Computed values

Formula; System; Functional; Remark; Initial-state O 1s binding-energy shift (relative to its element's mean in the defect-free film) [eV]; Initial-state O 1s binding-energy shift (relative to the same atom without the defect) [eV]
low-density amorphous InGaZnO4 (4.75 g/cm³); "O atom (bonded to 2 Ga and 1 Zn; 2.78 Å from the defect) at an O vacancy holding two H (charge +2; as one H on metal and a hydroxyl; the missing O was bonded to 2 In and 1 Ga; nearest metals Ga at 1.7 Å, In at 2.0 Å, In at 2.4 Å, Ga at 3.3 Å and Zn at 3.8 Å)"; r²SCAN; "not checked against measurements; a learned potential made the glass; without the cell's charged background, about 0.2 eV higher per unit of positive charge; with the core hole its sign may differ"; 0.39; 0.17